the transition state of the gas-phase ligand exchange Ti(N(CH3)2)4 + BH3 → TiH(N(CH3)2)3 + BH2N(CH3)2, singlet path, step 2 of 2 | ωB97X-D3(BJ) | distance between the Ti and N atoms whose bond is broken in the reaction: 3.67 Å | Mayer bond order (MBO) of the Ti–N bond cleaved during the reaction: 0.02 | distance between the B and H atoms whose bond is broken in the reaction: 1.76 Å | Mayer bond order (MBO) of the B–H bond cleaved during the reaction: 0.27 | d(Ti–H) for the bond formed by the reaction: 1.74 Å | Ti–H Mayer BO (bond made in the reaction): 0.72
first transition state in the aqueous cleavage of the Ti-N bond of Ti(NH2)3-NHTi(NH2)3 (a cluster model of a nitrogen-rich nitride of Ti) by H3PO4, 3 further explicit waters, etchant at 1 mol/L, a path on which the metal first binds the new group; at this point: Ti-O forms | B3LYP-D4/C-PCM | d(Ti–N) for the bond to the leaving group: 2.051 Å | imaginary frequency magnitude: 77 cm^-1 | bond-forming Ti–O distance: 3.304 Å | angle between the incoming and leaving groups at the reaction center: 62 degrees
transition state in the aqueous cleavage of the Ti-N bond of Ti(OH)3-NHTi(OH)3 (a cluster model of the oxidised surface of a nitride of Ti) by acid hydrolysis with H3O⁺, 3 further explicit waters, etchant at 1 mol/L, hydrolysis; at this point: Ti-N breaks | B3LYP-D4/C-PCM | d(Ti–N) for the bond to the leaving group: 3.173 Å | imaginary frequency magnitude: 62 cm^-1
the intermediate in the aqueous cleavage of the Ti-N bond of Ti(NH2)3-NHTi(NH2)3 (a cluster model of a nitrogen-rich nitride of Ti) by F⁻, 3 further explicit waters, etchant at 1 mol/L, a path on which the metal first binds the new group; at this point: with the bond whole and a new group other than water on the metal | B3LYP-D4/C-PCM | d(Ti–N) for the bond to the leaving group: 2.178 Å
first transition state in the aqueous cleavage of the Ti-N bond of Ti(OH)3-NHTi(OH)3 (a cluster model of the oxidised surface of a nitride of Ti) by H2O2 (keeping its O-O bond), 3 further explicit waters, etchant at 1 mol/L, a path on which the metal first binds the new group; at this point: Ti-O forms | B3LYP-D4/C-PCM | d(Ti–N) for the bond to the leaving group: 2.108 Å | imaginary frequency magnitude: 70 cm^-1 | bond-forming Ti–O distance: 2.950 Å | angle between the incoming and leaving groups at the reaction center: 100 degrees
first intermediate in the aqueous cleavage of the Ti-N bond of Ti(OH)3-NHTi(OH)3 (a cluster model of the oxidised surface of a nitride of Ti) by H2O2 (keeping its O-O bond), 3 further explicit waters, etchant at 1 mol/L, a path on which the metal first binds the new group; at this point: with the bond whole and a new group other than water on the metal | B3LYP-D4/C-PCM | d(Ti–N) for the bond to the leaving group: 2.160 Å
the product complex of the gas-phase protolysis Ti(N(CH3)2)4 + HCl → Ti(N(CH3)2)3Cl + HN(CH3)2, singlet | ωB97X-D3(BJ) | distance between the Ti and N atoms whose bond is broken in the reaction: 2.42 Å | Mayer bond order (MBO) of the Ti–N bond cleaved during the reaction: 0.27 | distance between the H and Cl atoms whose bond is broken in the reaction: 2.90 Å | Mayer bond order (MBO) of the H–Cl bond cleaved during the reaction: 0.00 | d(Ti–Cl) for the bond formed by the reaction: 2.32 Å | Ti–Cl Mayer BO (bond made in the reaction): 0.98
gaseous Ti(N(CH3)2)3Cp | PBE0-D3(BJ) | Ti-N bond length (central atom to ligand): 1.913 Å | shortest Ti-C distance from center to ligand: 2.401 Å | maximum titanium-carbon bond distance, central atom to ligand: 2.427 Å | partial charge on the central Ti from intrinsic atomic orbitals: 1.30 e | central-atom Ti net charge from Bader charge analysis: 2.04 e
second transition state in the aqueous cleavage of the Ti-N bond of Ti(OH)3-NHTi(OH)3 (a cluster model of the oxidised surface of a nitride of Ti) by two HF, 3 further explicit waters, etchant at 1 mol/L, its parts already together, a path on which the metal first binds the new group; at this point: Ti-F forms | B3LYP-D4/C-PCM | d(Ti–N) for the bond to the leaving group: 2.116 Å | imaginary frequency magnitude: 87 cm^-1 | bond-forming Ti–F distance: 2.829 Å | angle between the incoming and leaving groups at the reaction center: 88 degrees
first transition state in the aqueous cleavage of the Ti-N bond of Ti(OH)3-NHTi(OH)3 (a cluster model of the oxidised surface of a nitride of Ti) by HF2⁻ with NH4⁺, 3 further explicit waters, etchant at 1 mol/L, its parts already together, a path on which the metal first binds the new group; at this point: Ti-F forms and H transfer | B3LYP-D4/C-PCM | d(Ti–N) for the bond to the leaving group: 2.155 Å | imaginary frequency magnitude: 458 cm^-1 | bond-forming Ti–F distance: 2.094 Å | angle between the incoming and leaving groups at the reaction center: 83 degrees
gaseous Ti(NMe2)2⁻, doublet, anion of: bis(dimethylamido)titanium | ωB97X-D3(BJ) | central atom–ligand distance d(Ti–N): 1.960 Å | θ_N-Ti-N: 128 degrees
the first transition state in the aqueous cleavage of the Ti-N bond of Ti(NH2)3-NHTi(NH2)3 (a cluster model of a nitrogen-rich nitride of Ti) by HF with H3O⁺, 3 further explicit waters, etchant at 1 mol/L, its parts already together, a path on which the metal first binds the new group; at this point: Ti-F forms | B3LYP-D4/C-PCM | d(Ti–N) for the bond to the leaving group: 2.091 Å | imaginary frequency magnitude: 82 cm^-1 | bond-forming Ti–F distance: 3.041 Å | angle between the incoming and leaving groups at the reaction center: 90 degrees
gaseous Ti(NH2)2⁻, doublet, anion of: diamidotitanium | ωB97X-D3(BJ) | central atom–ligand distance d(Ti–N): 1.955 Å | θ_N-Ti-N: 138 degrees
gaseous Ti(NH3), name: amminetitanium | ωB97X-D3(BJ) | interatomic distance d(Ti-N): 2.306 Å
second transition state in the aqueous cleavage of the Ti-N bond of Ti(OH)3-NHTi(OH)3 (a cluster model of the oxidised surface of a nitride of Ti) by H2SO4, 3 further explicit waters, etchant at 1 mol/L, its parts already together, a path on which the metal first binds the new group; at this point: Ti-O forms | B3LYP-D4/C-PCM | d(Ti–N) for the bond to the leaving group: 2.101 Å | imaginary frequency magnitude: 140 cm^-1 | bond-forming Ti–O distance: 2.769 Å | angle between the incoming and leaving groups at the reaction center: 83 degrees
product complex of the gas-phase reaction Ti(N(CH3)2)4 + cyclo[NHSiH2NHSiH2] → Ti(cyclo[NSiH2NHSiH2])(N(CH3)2)3 + HN(CH3)2, singlet; second reactant: a molecular model of a silazane ring of two Si; surface modeled: silicon nitride | ωB97X-D3(BJ) | distance between the Ti and N atoms whose bond is broken in the reaction: 2.31 Å | Mayer bond order (MBO) of the Ti–N bond cleaved during the reaction: 0.41 | distance between the H and N atoms whose bond is broken in the reaction: 2.78 Å | Mayer bond order (MBO) of the H–N bond cleaved during the reaction: 0.00 | d(Ti–N) for the bond formed by the reaction: 1.86 Å | Ti–N Mayer BO (bond made in the reaction): 1.14
transition state of the gas-phase reaction Ti(N(CH3)2)4 + C6H5OH → Ti(OC6H5)(N(CH3)2)3 + HN(CH3)2, singlet path; second reactant: a molecular model of a phenolic hydroxyl; surface modeled: an oxidised carbon mask, or a resist | ωB97X-D3(BJ) | breaking Ti–N bond length: 2.07 Å | MBO(Ti–N) for the breaking bond: 0.65 | breaking H–O bond length: 1.11 Å | MBO(H–O) for the breaking bond: 0.63 | r(Ti–O) for the bond being formed: 2.48 Å | Mayer bond order of the forming Ti-O bond: 0.29
gaseous Ti(NMe2)2 | PBE0-D3(BJ) | Ti-N bond length (central atom to ligand): 1.898 Å | q(Ti) of the central atom, IAO: 0.75 e | central-atom Ti charge from Bader charge analysis: 1.22 e